1. cubic Ge4Ni3PtRh4 in P-43m, no. 215: r2SCAN E_form -0.36 eV per atom
2. trigonal Pb2S3Se3Sn4 in P-3m1, no. 164: PBEsol E_form -0.49 eV per atom
3. orthorhombic AsB5P2Sb2 in Imm2, no. 44: r2SCAN E_form 0.03 eV per atom
4. TiV2SnO in Cmcm: PBEsol E_form -0.96 eV per atom